A 2D form of ReMoTaSe6 (space group Cm, No. 8) (1L nanosheet) was studied in rVV10, where its valence band maximum below the vacuum level equals 5.21 eV.
Within DFT-r2SCAN, the (100) surface plane of Zn2BeMgO4 (space group I-42m, No. 121) (d_slab = 8.8 Å) is found to have a valence band maximum below the vacuum level of 6.37 eV.
Within DFT-r2SCAN, the (11-20) surface plane of CoCuS2 (space group R-3m, No. 166) (d_slab = 14.9 Å) is found to have a valence band maximum below the vacuum level of 5.60 eV.
Within DFT (LDA), the (100) surface of Si2CGe (space group Fmm2) (3.5 Å film) is found to have a valence band maximum below the vacuum level of 4.75 eV.
Within DFT-HSE06, the (101) surface plane of ZnAu2At4 (space group I-42m, No. 121) (d_slab = 17.1 Å) is found to have a valence band maximum below the vacuum level of 5.59 eV.
The (11-20) surface plane of CdMg4Te5 (space group R3m, No. 160) (d_slab = 9.1 Å) was studied in DFT-PBEsol, where its valence band maximum below the vacuum level equals 5.74 eV.
A neutral missing Te atom (v_{Te}) (next to 3 Hf) in a sheet of PtHf2Se4Te2 (supercell size: 27 atoms) was studied in mTASK (remark: doubtful), where its valence band maximum below the vacuum level equals 5.10 eV.
The (11-20) surface plane of Sn3SeTe2 (space group P-3m1, No. 164) (d_slab = 4.4 Å) was studied in N12-SX, where its valence band maximum below the vacuum level equals 4.83 eV.